Formula, Case, Functional, Remark, ¹⁷O NMR quadrupolar coupling parameter C_Q [MHz]
a-InGaZnO₄ (cooling rate 270 K/ps), "O atom (bonded to 2 In and 2 Zn; 3.50 Å from the defect) at an O vacancy holding one H (charge +1; as H on metal; the missing O was bonded to 1 In and 3 Zn; nearest metals Zn at 1.9 Å, Zn at 2.3 Å, In at 2.6 Å, Zn at 2.9 Å and Ga at 3.2 Å)", LAK on r2SCAN geometries, such values missed their lab check; a learned potential made the glass; includes a lasting rearrangement of the glass, 4.51